DFT results

RhCu$_{6}$Au (space group No. 123), 197Au Mössbauer spectrum
functional: DFT (r2SCAN)
quadrupole splitting (Au): -0.09 mm/s
field gradient Vzz (Au): -0.87 ×10²¹ V/m²
field gradient's asymmetry (Au): 0.00

AuSn$_{2}$Te (space group No. 160), 197Au Mössbauer spectrum
functional: r2SCAN+rVV10
quadrupole splitting (Au): -0.79 mm/s
field gradient Vzz (Au): -7.46 ×10²¹ V/m²
field gradient's asymmetry (Au): 0.00